First-principles data

Q: What does HSE06 give for Janus SnSeS (P3m1)?
A: The calculated smallest direct gap is 2.19 eV.

Q: What does HSE06 give for layered hexagonal MgMoN$_{2}$?
A: The calculated energy band gap is 1.25 eV.

Task: estimate the r²SCAN result for the (110) surface of LaCuTeS (P21/c).
Answer: surface energy γ 0.55 J/m²

Task: estimate the r²SCAN result for Ti4GaSn (P-6m2).
Answer: bulk elastic modulus 120 GPa